Computed values

an extra Tl atom in porous organosilicate glass (SiCOH) with two methyl groups to three Si, charge +1, mean over cells' lowest sites / r²SCAN (remark: the glass is a bond-switching model) / Tl Bader charge 0.85 e / net spin magnetization 0.0 μB